DFT results

RaLu2Se4 (radium lutetium selenide) (Pnma) by DFT-HSE06 -> calculated smallest direct band-gap energy E_g,dir 2.24 eV, calculated band gap in the presence of spin-orbit coupling 2.09 eV